Calculated properties

HSE06 fit to orders predicts that Ba4MoO12OsScZn (space group Pmmn) (transition: Néel) has a paramagnetic Curie temperature θp by energy-mapping analysis with HSE06 of -152 K.
HSE06 fit to orders predicts that CaCu3O4 (space group Pm-3n) (transition: Néel) has a paramagnetic Curie temperature θp by energy-mapping analysis with HSE06 of -265 K.
HSE06 fit to orders gives CoMnO2 (space group Pna21) (transition: either) a paramagnetic Curie temperature θp by energy-mapping analysis with HSE06 of -730 K.
HSE06 fit to orders gives CaCu3Ni2W2O12 (space group Pn-3) (transition: Néel) (remark: from a doubtful fit) a paramagnetic Curie temperature θp by energy-mapping analysis with HSE06 of 6 K.
HSE06 fit to orders predicts that CoMn2WO6 (space group R3) (transition: Néel) has a paramagnetic Curie temperature θp by energy-mapping analysis with HSE06 of -201 K.
HSE06 fit to orders gives BeCaMnP2 (space group P21/m) (transition: Néel) a paramagnetic Curie temperature θp by energy-mapping analysis with HSE06 of -1512 K.
HSE06 fit to orders predicts that Ca2LiMn2P3 (space group Cmcm) (transition: Néel) has a paramagnetic Curie temperature θp by energy-mapping analysis with HSE06 of -1718 K.
HSE06 fit to orders gives AlFeMo2Na2O10 (space group P-6m2) (transition: Néel) a paramagnetic Curie temperature θp by energy-mapping analysis with HSE06 of -1237 K.